Computed values

ωB97M-V//r²SCAN+rVV10 predicts that the reaction Al(CH3)3(g) → Al(CH3)2* + CH3* (dissociative adsorption; Al(CH3)2 goes to the As atom and CH3 to the Ga atom) at two bonded surface atoms (bare Ga and bare As) on clean GaAs(111)A-2×2 (1.66 nm² cell) (remark: not checked against measurements) has an adsorption energy before reaction (negative if bound) of -0.87 eV and a reaction energy (from the separated reactants to the product) of -1.34 eV. HSE06 hybrid DFT gives a Si dangling bond (backed by two O and one Si) with added NH2 near the interface of SiO2 on Si(001) (model 2) (z = 0.9 Å into amorphous SiO<sub>2</sub>, with z = 0 at interface 1) (remark: one site in one model; its depth differs with its charge) a net spin moment (charge state 0) of 0.00 μB. DD-r²SCAN + one-dimensional multiphonon theory with HSE06 coupling gives the silicon–fluorine complex (Si<sub>Ga</sub>–F<sub>i</sub>) in IGZO (P2/m) (cation-ordered cell, M = 2 μB at charge +2, M = 1 μB at charge +1) (remark: the same atoms are lower as another defect; the pair isn't bound at some charges; other routes probably dominate; such values missed their lab check badly, and real capture can be far faster) a direct multiphonon capture cross-section at 300 K (hole capture at charge +1) of 3.5e-20 cm². r2SCAN meta-GGA predicts that the magnesium–nitrogen complex (Mg<sub>Ga</sub>–N<sub>P</sub>) in gallium phosphide (charge -1, C3v symmetry, atom: the defect's N, with 3 Ga and 1 Mg as neighbours) has a single-atom (Einstein) wavenumber (stiffest axis, with all other atoms held) of 502 cm-1, a single-atom (Einstein) wavenumber (middle axis, with all other atoms held) of 501 cm-1 and a single-atom (Einstein) wavenumber (softest axis, with all other atoms held) of 465 cm-1. r²SCAN on HSE06 geometries gives the boron–phosphorus complex (B<sub>C</sub>–P<sub>Si</sub>) in 3C-silicon carbide (F-43m) (3C polytype, charge +1, spin 1/2, about Cs symmetry, nucleus: B with 1 P at 1.86 Å and 3 Si at 1.95 to 2.02 Å, part of the defect and with the most spin) (remark: probably depends on the cell's size; in a test radical the isotropic part was over 25% off the all-electron value) an isotropic ¹¹B hyperfine coupling a of 30.3 MHz and an axial ¹¹B hyperfine coupling b (A∥ = a + 2b) of 19.8 MHz. harmonic transition-state theory on RPBE//rev-vdW-DF2 predicts that bond cleavage in MoF<sub>6</sub>* forming MoF<sub>5</sub>* + F* on Si-terminated tetragonal MoSi<sub>2</sub>(112) after preadsorption of 14.5 F atoms nm⁻² (1.24 nm² surface supercell) (remark: the layer has a lower arrangement that the search missed; the surface itself rearranges; counts from the reactant's rearranged layer; the top may be too high, as its layer is in a higher form than the reactant's; may include a further rebuilding of the surface; any barrier to entering the layer is left out; no saddle was found on the path) has a log10 of the reaction probability per collision from the gas (300 °C, if the layer doesn't block it) of -8.9. PBE0-D3(BJ)//ωB97X-D3(BJ) gives the reaction of RuOF<sub>4</sub> with CH<sub>3</sub>OH to form RuO(CH<sub>3</sub>O)F<sub>3</sub> and HF in the gas phase (remark: the same calculation in ωB97M-V missed its lab check on transition metals' reaction enthalpies) a reaction enthalpy at 298 K of -55.1 kJ/mol. RPBE//rev-vdW-DF2 gives the reaction Al(CH<sub>3</sub>CH(CH<sub>2</sub>)CH<sub>3</sub>)2* + CuI* → Al(CH<sub>3</sub>CH(CH<sub>2</sub>)CH<sub>3</sub>)2I* + Cu* on Al/Cu-terminated θ-CuAl<sub>2</sub>(101) (remark: this method puts whole depositions too far uphill) a reaction energy (each species adsorbed separately) of 0.10 eV. r²SCAN+rVV10//rev-vdW-DF2 predicts that the reaction CH3N(CH2)CH2CH2N(CH3)CH3* → CH3N(CH3)CH2CH2NCH3* + CH2* on Al-terminated NiAl(100) (remark: the same calculation in rev-vdW-DF2 missed its lab check; the program warned about an electronic state) has an activation barrier from the adsorbed reactant of 0.94 eV. HSE06 hybrid DFT gives an In vacancy close to the interface between Al<sub>2</sub>O<sub>3</sub> and the In-terminated InP(001) surface (9.4 Å into the InP from interface 2, the lower cation-terminated (001) face of InP against Al2O3, at a site bonded to 4 P) (remark: one site in one model; the defect moves or rebonds away from this site; this method missed its lab check) an isotropic In-115 hyperfine coupling of the atom with the most spin (charge state 0) of 2828.1 MHz. DD-r²SCAN predicts that the tin–hydrogen complex (Sn<sub>Ga</sub>–H<sub>i</sub>) in gallium nitride (spin magnetic moments of 0 and 1 μB in charge states +2 and +1, respectively, metastable in charge state +2) (remark: one charge is never the lowest (negative U); the pair isn't bound at some charges; one vibration describes it poorly; such values missed their lab check) has a Huang Rhys factor (charge +2, from the geometry of charge +1) of 33, an effective phonon energy (charge +2, along the +2/+1 configuration coordinate) of 42 meV, an effective phonon energy (charge +1, along the +2/+1 configuration coordinate) of 49 meV and an emission width at 0 K (hole capture at charge +1) of 0.38 eV. HSE06 on r²SCAN+rVV10 geometries gives P42/nmc-phase ZrO<sub>2</sub> whose cation sites are 6.25% Ca and whose O sites are 3.12% vacant, the vacancies compensating the dopant (Zr<sub>30</sub>Ca<sub>2</sub>O<sub>62</sub> SQS supercell, one configuration, matched to the polar phase's (111) plane at -2% biaxial strain, own lowest-energy orientation) (remark: the same calculation in r2SCAN+rVV10 missed its lab check; the tetragonal cell is distorted, and is tetragonal only on average) an energy relative to the antipolar Pbca film of -28.8 meV per formula unit. HSE06 hybrid DFT gives Au on Si's site next to Te on Si's site in diamond cubic Si (Fd-3m) (charge +1, spin 1, about C3v symmetry, nucleus: Si with 3 Si at 2.32 to 2.34 Å and 1 Au at 2.40 Å, 2.4 Å from the atom with the most spin, mean of 3 alike) (remark: the ground state is unsure; the isotropic part lacks core polarization) an isotropic ²⁹Si hyperfine coupling a of -40.7 MHz and an axial ²⁹Si hyperfine coupling b (A∥ = a + 2b) of -15.5 MHz. r2SCAN meta-GGA predicts that P42/nmc-phase HfO<sub>2</sub> whose cation sites are 12.5% Eu and whose O sites are 3.12% vacant, the vacancies compensating the dopant (zero stress, one Hf<sub>28</sub>Eu<sub>4</sub>O<sub>62</sub> special quasirandom structure (SQS)) (remark: the same calculation in r2SCAN+rVV10 missed its lab check; the tetragonal cell is distorted, and is tetragonal only on average) has an energy relative to the polar Pca21 phase of -12.9 meV per formula unit. rev-vdW-DF2 predicts that O adsorbed on Si-terminated NbSi<sub>2</sub>(10-12) (9.8 O/nm² adlayer (10 per cell), weakest-bound atom in its most stable position, in the presence of the other adatoms) (remark: the layer reconstructs the surface, and other reconstructions may be lower; metastable, as a structure with one of the layer's atoms under the surface lies lower) has a height of O above the clean surface's top atoms of 0.42 Å, a distance from O to the nearest Si of 1.69 Å, a distance from O to the nearest Nb of 2.12 Å, a distance from O to the nearest other O of the layer of 2.77 Å and a Bader charge of O of -1.37 e. r2SCAN meta-GGA gives a near-interface V_O–F complex for SiO<sub>2</sub> on strain-relaxed Si<sub>0.25</sub>Ge<sub>0.75</sub>(001) (z = 0.0 Å into amorphous SiO<sub>2</sub>, with z = 0 at interface 1) (remark: one site in one model; shallow levels aren't counted; its depth differs with its charge) a stable charge with the Fermi level at the VBM of Si0.25Ge0.75 of 1 e and a stable charge with the Fermi level at the CBM of Si0.25Ge0.75 of -1 e. optB88-vdW//rev-vdW-DF2 gives the reaction Ti(CH3CH(CH3)O)4* → Ti(CH3CH(CH3)O)3* + CH3CH(CH3)O* on Si/Ti-terminated Ti5Si3(0001) (remark: the same calculation in rev-vdW-DF2 missed its lab check; the program warned about an electronic state) an activation barrier from the adsorbed reactant of 0.37 eV and an energy of the transition state relative to the gas-phase reactant of -3.58 eV. rev-vdW-DF2 gives SiH adsorbed on the Si-terminated Mo<sub>3</sub>Si(110) surface pre-covered by 17.7 F nm⁻² (1.35 nm² surface supercell) (remark: the surface itself rearranges; the layer rearranges into a higher form than its reference, and a lower one may exist; an adsorbed state may be short-lived) a shortest bond from adsorbate Si to surface Mo of 2.36 Å, a shortest bond from adsorbate Si to surface Si of 2.60 Å and a Si-H bond length within the adsorbate of 1.49 Å. r2SCAN meta-GGA gives oxygen vacancy near the a-La<sub>2</sub>O<sub>3</sub>/a-HfO<sub>2</sub> interface (5.7 Å into the amorphous La2O3 from interface 1, total charge +1, reaction: H in the O vacancy → the vacancy + H on a nearby anion) (remark: one path at one site in one model; may include a change elsewhere in the stack; a lower spin state wasn't relaxed; not checked against measurements) a forward barrier of 2.23 eV, a reverse barrier of 0.26 eV and a reaction energy (final less initial state) of 1.98 eV. DD-PBE0 on HSE06 geometries predicts that an iridium substitutional on hafnium (Ir<sub>Hf</sub>) in m-hafnium oxide (charge +2, spin 3/2, about C1 symmetry, nucleus: Ir with 6 O at 1.86 to 2.01 Å, part of the defect and with the most spin) (remark: the ground state is unsure) has a net spin on the atom (in its Voronoi cell) of 1.625 electrons. r2SCAN meta-GGA predicts that an In atom (bonded to 5 O and 1 H; to 6 O without the defect; 2.33 Å from the defect) at an O vacancy holding one H (charge +1; as H on metal; the missing O was bonded to 2 In and 2 Ga; nearest metals Ga at 1.9 Å, In at 2.3 Å, Ga at 2.4 Å, In at 2.5 Å and Ga at 3.4 Å) in a-In-Ga-O (cation ratio In:Ga = 3:1) (remark: not checked against measurements; a learned potential made the glass; the structure isn't a minimum in HSE06; includes a lasting rearrangement of the glass; without the cell's charged background, about 0.2 eV higher per unit of positive charge; with the core hole its sign may differ) has an initial-state In 1s binding-energy shift (relative to its element's mean in the defect-free film) of 0.40 eV and an initial-state In 1s binding-energy shift (relative to the same atom without the defect) of 0.62 eV. rev-vdW-DF2//r²SCAN+rVV10 predicts that the etch step (*N)SiF3 + HF(g) + HF(g) → *NH + HF(g) + SiF4(g) (HF breaking the last Si-N back bond, with a second HF as the proton's relay; once the site has reacted with 2 HF) on amorphous Si3N4 with 4.3 NH2 and 4.3 NH per nm² (one Si at the site coordinated before the step to F at 1.58, 1.58 and 1.58 Å and N at 1.67 Å, 1.16 nm² simulation cell) (remark: r2SCAN+rVV10 missed its lab check on barriers; a higher saddle may lie on the way; its edge-sharing tetrahedra may be unusually reactive; one patch of a glass that a learned potential made; one site of one small amorphous model; the surface is metastable, as it has a lower form) has an activation barrier (from the adsorbed state) of 1.40 eV, a transition-state energy (relative to the separated reactants) of -0.26 eV, a reverse barrier (from the adsorbed products) of 0.80 eV and an overall barrier (largest rise from any state to a later one, desorption included) of 1.50 eV. r²SCAN on r²SCAN+rVV10 geometries predicts that a surface Ir atom (bonded to 9 Ir, and to C and Ni of the adsorbate; 0.2 Å above the adsorbate-free surface's top heavy atom; one of 2 alike) beside the adsorbed product of the step Ni(CO)4 → Ni(CO)3* + CO* on clean Ir(111) (areal coverage of 0.98 per square nanometer) (remark: the product may have lower forms) has a Bader charge of Ir (ground state) of 0.04 e and a Bader charge of Ir (with the core hole, counting its charge) of -0.12 e. DFT-LDA predicts that cation-codoped polar orthorhombic HfO<sub>2</sub> containing Mg (6.25% of cation sites) and Nb (12.5% of cation sites) (zero stress, one Hf<sub>26</sub>Nb<sub>4</sub>Mg<sub>2</sub>O<sub>64</sub> special quasirandom structure (SQS)) (remark: not checked against measurements) has a lattice constant a of 5.168 Å, a lattice constant b of 4.951 Å and a lattice constant c of 4.982 Å.